crystal  symmetry  system  functional  work function φ [eV]
NbGe2  P6422  (0001) surface, 9.0 Å film  HSE06  4.31
CrMoW  No. 156  (112̄0) surface, 8.6 Å thick film  r2SCAN  4.78
Heusler AlCo₂Ta  -  (1 1 0) surface, 4.2 Å thick film  LDA  4.42
Cu₂Pt₃W  No. 123  (1 1 0) surface, 5.9 Å thick film  r2SCAN  5.10
Mo₂W₃V₃  No. 71  (1 0 0) surface, 6.1 Å thick film  HSE06  4.05
Ni₂SrGe₂  No. 139  (1 0 1) surface, 7.6 Å thick film  HISS  4.24
SnCu₃  No. 194  (0001) surface, 4.2 Å thick film  r2SCAN  4.44
IrSb  No. 194  (112̄0) surface, 12.0 Å thick film  optB86b-vdW  5.00